Simulation summary

According to PET-MAD-S 1.6 (machine-learned potential), V4CuRe3As4 [I4mm] (remark: doubtful: the cell and its end members may not have kept one structure) has a mixing energy relative to VCuAs and VReAs in the P4/nmm structure of 15.63 meV per atom. At the PBEsol level, tetragonal V4ReCu3As4 [I4mm, No. 107] (remark: doubtful: the cell and its end members may not have kept one structure) shows a mixing energy relative to VCuAs and VReAs in the P4/nmm structure of -24.01 meV per atom.